DFT results

Q: What does HSE06 ΔSCF on r2SCAN+rVV10 geometries give for a surface Al atom (bonded to 3 O, and to Cl of the adsorbate; 0.6 Å above the adsorbate-free surface's top heavy atom) beside reacted HCl (split into Cl (on Al) and H (on O)) on bare α-Al2O3(0001) (coverage 0.73 per nm²) (remark: its lab check passed, but had no case like this; its calibration, in a metal, may not carry over; other products may be lower)?
A: The core-level Al 2p3/2 binding energy (from the vacuum level of the adsorbate-free surface, calibrated to one measured line) is 78.63 eV.

Q: What does PBEsol ΔSCF on r2SCAN+rVV10 geometries give for a surface Al atom (bonded to 6 Ru and 4 Al, and to 2 C and Ru of the adsorbate; 0.1 Å below the adsorbate-free surface's top heavy atom) beside reacted tricarbonyl(2,3-dimethylbutadiene)ruthenium (split into C8H10O2Ru (on Al and Ru) and CO (on Ru)) on pristine RuAl(110) (coverage 1.00 per nm²) (remark: its lab check passed, but had no case like this; its calibration, in a metal, may not carry over; other products may be lower)?
A: The core-level Al 2p3/2 binding energy (from the Fermi level, calibrated to one measured line) is 72.28 eV.

Task: estimate the r2SCAN ΔSCF on r2SCAN+rVV10 geometries result for a surface Al atom (bonded to 6 Ni and 2 Al, and to O of the adsorbate; 0.2 Å above the adsorbate-free surface's top heavy atom; one of 2 alike) beside intact adsorbed MoO2Cl2 on pristine NiAl(110) (coverage 1.08 per nm²) (remark: its lab check passed, but had no case like this; its calibration, in a metal, may not carry over).
Answer: core-level Al 2p3/2 binding energy (from the Fermi level, calibrated to one measured line) 72.84 eV